Within PET-MAD-S 1.6 (machine-learned potential), MgBePo2 in P-4m2 (remark: doubtful: the cell and its end members may not have kept one structure) is found to have an energy relative to the composition-weighted average of BePo and MgPo in their F-43m forms of 57.88 meV per atom.